DFT results

ordered Ta2W0.5Mo0.5 (P4/mmm) by DFT-r2SCAN -> mean interband ε2 from 800 to 2500 nm 28
Zr5AgPb3 (P63/mcm) by DFT-r2SCAN -> mean interband ε2 from 800 to 2500 nm 27
NiGa2Al6 (Immm) by DFT-r2SCAN -> mean interband ε2 from 800 to 2500 nm 20
Ta2Rh5Ge (Pbam) by DFT-r2SCAN -> mean interband ε2 from 800 to 2500 nm 28
Zr2MoIr (P4/mmm) by DFT-r2SCAN -> mean interband ε2 from 800 to 2500 nm 40
Sc6BiAs3P2 (C2/m) by DFT-r2SCAN -> mean interband ε2 from 800 to 2500 nm 10
ScZr2Ni3Al3 (Amm2) by DFT-r2SCAN -> mean interband ε2 from 800 to 2500 nm 28
Sc6InAs2Se3 (C2/m) by DFT-r2SCAN -> mean interband ε2 from 800 to 2500 nm 17
Pd5CuZn4 (P4/mmm) by DFT-r2SCAN -> mean interband ε2 from 800 to 2500 nm 23
FeNi2Pt (I-4m2) by DFT-r2SCAN -> mean interband ε2 from 800 to 2500 nm 36
Ba3PdGa3 (Cmcm) by DFT-r2SCAN -> mean interband ε2 from 800 to 2500 nm 25
Nb4Ir5Zn (P4/mmm) by DFT-r2SCAN -> mean interband ε2 from 800 to 2500 nm 24
YBiTe (I4/mmm) by r²SCAN+rVV10 -> mean interband ε2 from 800 to 2500 nm 6.9
Rh3Zn2Ge (P-3m1) by DFT-r2SCAN -> mean interband ε2 from 800 to 2500 nm 23
Zr2NiAl8 (P4/mmm) by DFT-r2SCAN -> mean interband ε2 from 800 to 2500 nm 38
Li8PbSn2 (R-3m) by DFT-r2SCAN -> mean interband ε2 from 800 to 2500 nm 16
Y8Sn3Te4Se (R-3m) by r²SCAN+rVV10 -> mean interband ε2 from 800 to 2500 nm 6.9
MoRh2Cu (I4/mmm) by DFT-r2SCAN -> mean interband ε2 from 800 to 2500 nm 42
SrCu3Sb2 (C2/m) by DFT-r2SCAN -> mean interband ε2 from 800 to 2500 nm 17
MgGaAl2 (P4/mmm) by DFT-r2SCAN -> mean interband ε2 from 800 to 2500 nm 63
LuMn6Ge6 (P6/mmm) by DFT-r2SCAN -> mean interband ε2 from 800 to 2500 nm 34
ThPt2B2C (I4/mmm) by DFT-r2SCAN -> mean interband ε2 from 800 to 2500 nm 19
LaZnAl3 (I4mm) by DFT-r2SCAN -> mean interband ε2 from 800 to 2500 nm 42
Cu4Au5Ge (P4/mmm) by DFT-r2SCAN -> mean interband ε2 from 800 to 2500 nm 36
Nb3B2As (P63/mmc) by DFT-r2SCAN -> mean interband ε2 from 800 to 2500 nm 37
YSc2MgC (P4/mmm) by DFT-r2SCAN -> mean interband ε2 from 800 to 2500 nm 17
Sc2Pd5In (Pbam) by DFT-r2SCAN -> mean interband ε2 from 800 to 2500 nm 28
SrMg2Ir2B (P4/mmm) by DFT-r2SCAN -> mean interband ε2 from 800 to 2500 nm 14
CoRhIr (P3m1) by DFT-r2SCAN -> mean interband ε2 from 800 to 2500 nm 93
Sc3NiPd2 (P4/mmm) by DFT-r2SCAN -> mean interband ε2 from 800 to 2500 nm 13
Sc3AsTe2 (C2/c) by DFT-r2SCAN -> mean interband ε2 from 800 to 2500 nm 13
Pd2Au3 (Cmcm) by DFT-r2SCAN -> mean interband ε2 from 800 to 2500 nm 37